First-principles data

At the rev-vdW-DF2 level, the reaction Si3H8* + Cl* → SiH3SiH2SiH2* + HCl* on Ru/Si-terminated CsCl-type RuSi(110) precovered with 7.2 Cl per nm² (surface cell area 0.97 nm²) (remark: the barrier may be too high, as the path starts above the reactants' lowest state; the layer rearranges into a higher form than its reference, and a lower one may exist; the barrier may be too low, as DFT didn't follow the whole path) shows a Si-H distance in the transition state (breaking bond) of 1.90 Å, a H-Cl distance in the transition state (forming bond) of 1.52 Å, a magnitude of the transition state's imaginary frequency (rigid slab) of 396 cm-1, a net Bader charge on the adsorbate in the transition state of 0.00 e and a zero-point correction to the forward barrier of -0.05 eV. At the rev-vdW-DF2 level, hydrogen transfer to the surface (SiH4* → SiH3* + H*) on Si-terminated NbSi2(10-12) with an initial Si adatom density of 13.7 nm⁻² (surface cell area 1.53 nm²) (remark: the layer has a lower arrangement that the search missed) shows a Si-H distance in the transition state (breaking bond) of 1.68 Å, a magnitude of the transition state's imaginary frequency (rigid slab) of 284 cm-1, a net Bader charge on the adsorbate in the transition state of -0.27 e and a zero-point correction to the forward barrier of -0.06 eV. At the rev-vdW-DF2 level, the cleavage of SiH3N(CH3)2* into SiH2N(CH3)2* and H* on the (100) face of Co/Si-terminated CoSi predosed with 3.2 Me-amd per square nanometre (1.56 nm² cell, Me-amd: N,N'-dimethylacetamidinate) (remark: the layer has a lower arrangement that the search missed) shows a Si-H distance in the transition state (breaking bond) of 2.50 Å, a magnitude of the transition state's imaginary frequency (rigid slab) of 463 cm-1, a net Bader charge on the adsorbate in the transition state of -0.27 e and a zero-point correction to the forward barrier of -0.07 eV. According to rev-vdW-DF2, the Si3H8* → SiH3SiH2SiH2* + H* step on Si-terminated t-MoSi2(112) at a C6H6 precoverage of 1.8 nm⁻² (surface cell area 1.65 nm²) has a Si-H distance in the transition state (breaking bond) of 1.72 Å, a magnitude of the transition state's imaginary frequency (rigid slab) of 215 cm-1, a net Bader charge on the adsorbate in the transition state of -0.39 e and a zero-point correction to the forward barrier of -0.06 eV.